Calculated properties

When HfInIrMg [F$\bar{4}$3m, cubic] is calculated with RPA@r2SCAN, the formation energy is -0.38 eV per atom.